1. a 2-atom Cu cluster on Si(110), with one H on each top Si atom, unreacted with the surface: r2SCAN+rVV10 (remark: this method missed its lab check; rests on an intact structure that is metastable against reacting with the surface) energy of the heaped or upright form less the flat-lying form 0.36 eV
2. 6-atom Ru cluster on the bare IrO₂(110) surface, non-reacted adsorption configuration: PBEsol (remark: the same calculation in r2SCAN+rVV10 missed its lab check; may include a change of the surface itself; the thin slab distorts) energy of the heaped or upright form less the flat-lying form -1.48 eV
3. Au cluster with 4 atoms on Co(0001), non-reacted adsorption configuration: r2SCAN+rVV10 (remark: this method missed its lab check; a larger cell may hold a lower, longer shape) energy of the heaped or upright form less the flat-lying form 0.68 eV
4. cluster of 4 Au atoms on the clean Ti termination of TiN(111), non-reacted adsorption configuration: RPBE (remark: the same calculation in r2SCAN+rVV10 missed its lab check; the program warned about an electronic state; the slab's magnetism may be an artefact) energy of the heaped or upright form less the flat-lying form 1.32 eV